DFT results

| compound | symmetry | system | functional | remark | Bader charge of the Mn atom (defect charge +3) [e] | Bader charge of the Mn atom (defect charge +2) [e] |
|---|---|---|---|---|---|---|
| tetragonal BaTiO3 | P4mm | interstitial Mn | r2SCAN | the perfect host is probably unstable at 0 K | 1.61 | 1.28 |